DFT results

AlTh$_{2}$ [I4/mcm, No. 140] by PBEsol => electron-phonon resistivity at 300 K 36.0 uOhm cm
AlLi$_{3}$GeO$_{5}$ [C2/c, No. 15] by HSE06 => computed direct gap E$_{g}$^dir 5.50 eV
Ge3SeS2 [Cmc21] by r²SCAN => ε$_{inf}$ 9.10, min. optical phonon freq. (Γ point) 55 cm-1, top of the phonon spectrum at Γ with the LO–TO correction applied 330 cm-1
antiperovskite ZnMn$_{3}$N [Pm$\bar{3}$m, No. 221] by r²SCAN => crystallographic density D$_{x}$ 6.59 g cm⁻³